Calculated properties

wurtzite CdS [P63mc], hole carriers by HSE06 + spin-orbit coupling => highest power factor over relaxation time (300 K) 11 ×10¹⁰ W/(m K² s), highest power factor over relaxation time (600 K) 33 ×10¹⁰ W/(m K² s), highest power factor over relaxation time (900 K) 58 ×10¹⁰ W/(m K² s)